Simulation summary

## NiTiGe in Pnma, #62, +2% strain applied along the [010] axis
DFT-LDA results
calculated band-gap energy: 0.00 eV

## ZnPt4Co in P4/mmm, #123
r²SCAN results
calculated band-gap energy: 0.00 eV

## AlScYZn in F-43m, #216
HSE results
calculated band-gap energy: 0.00 eV

## SnPdAu in P4/nmm, #129, lattice parameters set to AuInSn values
HSE results
calculated band-gap energy: 0.00 eV